Compound; Symmetry; Case; Theory; Remark; Result
La3FeC3; Cmcm; (001) surface, 8.2 Å film; PBEsol; -; "mean NN distance 2.103 Å; extent of the slab's atomic coordinates along the surface normal 5.432 Å; shortest nearest-neighbor distance 1.761 Å"
Bi2Au3Mg8; Cmmm; (010) facet, 14.6 Å slab; HSE12s; doubtful: it includes the strain energy of another functional's geometry; surface energy γ 0.60 J/m2
PtHf3S8; C2/m; Bi_S center (site 3 of 4), on 1 of 24 sublattice sites; r²SCAN; -; "net spin magnetization integrated over the cell 1 Bohr magnetons; largest local spin magnetic moment μ_spin 0.294 Bohr magnetons"
FeMnLaSi2; I-4m2; (100) facet, 4.0 Å slab; r²SCAN; -; surface energy γ 1.50 J/m2